Simulation summary

Crystal & Space group & System & Functional & Remark & Result \\
\hline
gold indium sulfide (AuInS) & P2$_1$/c, No. 14 & electrons in the conduction band & r²SCAN + spin-orbit coupling & The undoped crystal's own electrons and holes change the coefficient by 10 μV/K or more up to 10¹⁸ per cm³ at 900 K, and the second set's often at heavier doping and lower temperature too. Those values hang on the gap, and on giving electrons and holes the same relaxation time. r2SCAN usually makes a gap too narrow. HSE06 gives these bands a gap of 1.37 eV & highest power factor over relaxation time (300 K) 16 ×10¹⁰ W/(m K² s); highest power factor over relaxation time (600 K) 39 ×10¹⁰ W/(m K² s); highest power factor over relaxation time (900 K) 68 ×10¹⁰ W/(m K² s) \\
MgGa$_2$SiAs$_4$ & I-42m, No. 121 & electrons in the conduction band & HSE06 + spin-orbit coupling & - & highest power factor over relaxation time (with a coefficient of at least 100 microvolt per K, 300 K) 4.8 ×10¹⁰ W/(m K² s); highest power factor over relaxation time (with a coefficient of at least 100 microvolt per K, 600 K) 14 ×10¹⁰ W/(m K² s); highest power factor over relaxation time (with a coefficient of at least 100 microvolt per K, 900 K) 47 ×10¹⁰ W/(m K² s) \\
magnesium gallium aluminum sulfide (MgGaAlS$_4$) & I-4, No. 82 & valence-band holes & HSE06 + spin-orbit coupling & - & highest power factor over relaxation time (300 K) 37 ×10¹⁰ W/(m K² s); highest power factor over relaxation time (600 K) 39 ×10¹⁰ W/(m K² s); highest power factor over relaxation time (900 K) 41 ×10¹⁰ W/(m K² s) \\
Cu2MgSiSe3S & Cm & electrons & HSE06 + spin-orbit coupling & - & highest power factor over relaxation time (300 K) 2.6 ×10¹⁰ W/(m K² s); highest power factor over relaxation time (600 K) 12 ×10¹⁰ W/(m K² s); highest power factor over relaxation time (900 K) 30 ×10¹⁰ W/(m K² s) \\
Ag$_2$CdSiSe$_3$S & Cm, No. 8 & valence-band holes & HSE06 + spin-orbit coupling & - & highest power factor over relaxation time (with a coefficient of at least 100 microvolt per K, 300 K) 9.6 ×10¹⁰ W/(m K² s) \\
strontium copper sulfide (Sr$_2$Cu$_2$S$_3$) & C2/m, No. 12 & valence-band holes & r²SCAN + spin-orbit coupling & The undoped crystal's own electrons and holes change the coefficient by 10 μV/K or more up to 10¹⁸ per cm³ at 900 K, and the second set's often at heavier doping and lower temperature too. Those values hang on the gap, and on giving electrons and holes the same relaxation time. r2SCAN usually makes a gap too narrow. HSE06 gives these bands a gap of 1.84 eV & highest power factor over relaxation time (with a coefficient of at least 100 microvolt per K, 300 K) 15 ×10¹⁰ W/(m K² s) \\
Ca$_2$BiO$_2$(AsO$_4$) & Cmc2$_1$, No. 36 & electrons in the conduction band & r²SCAN + spin-orbit coupling & - & highest power factor over relaxation time (300 K) 9.7 ×10¹⁰ W/(m K² s); highest power factor over relaxation time (600 K) 19 ×10¹⁰ W/(m K² s); highest power factor over relaxation time (900 K) 24 ×10¹⁰ W/(m K² s) \\
rubidium scandium oxide (RbScO$_2$) & R-3m, No. 166 & valence-band holes & HSE06 + spin-orbit coupling & - & highest power factor over relaxation time (300 K) 43 ×10¹⁰ W/(m K² s); highest power factor over relaxation time (600 K) 65 ×10¹⁰ W/(m K² s); highest power factor over relaxation time (900 K) 76 ×10¹⁰ W/(m K² s) \\
tetragonal LaVO$_4$ & - & valence-band holes & r²SCAN + spin-orbit coupling & - & highest power factor over relaxation time (300 K) 30 ×10¹⁰ W/(m K² s); highest power factor over relaxation time (600 K) 52 ×10¹⁰ W/(m K² s); highest power factor over relaxation time (900 K) 61 ×10¹⁰ W/(m K² s) \\
LaTiO$_2$N & I2$_1$2$_1$2$_1$, No. 24 & electrons in the conduction band & r²SCAN + spin-orbit coupling & - & highest power factor over relaxation time (300 K) 27 ×10¹⁰ W/(m K² s); highest power factor over relaxation time (600 K) 66 ×10¹⁰ W/(m K² s); highest power factor over relaxation time (900 K) 99 ×10¹⁰ W/(m K² s) \\
KGaH2 & Cmcm & electrons & HSE06 + spin-orbit coupling & - & highest power factor over relaxation time (300 K) 5.0 ×10¹⁰ W/(m K² s); highest power factor over relaxation time (600 K) 16 ×10¹⁰ W/(m K² s); highest power factor over relaxation time (900 K) 33 ×10¹⁰ W/(m K² s) \\
Ca3AsN & Pm-3m & electrons & r²SCAN + spin-orbit coupling & The undoped crystal's own electrons and holes change the coefficient by 10 μV/K or more up to 10¹⁸ per cm³ at 900 K, and the second set's often at heavier doping and lower temperature too. Those values hang on the gap, and on giving electrons and holes the same relaxation time. r2SCAN usually makes a gap too narrow. HSE06 gives these bands a gap of 1.44 eV & highest power factor over relaxation time (300 K) 5.6 ×10¹⁰ W/(m K² s); highest power factor over relaxation time (600 K) 15 ×10¹⁰ W/(m K² s); highest power factor over relaxation time (900 K) 28 ×10¹⁰ W/(m K² s) \\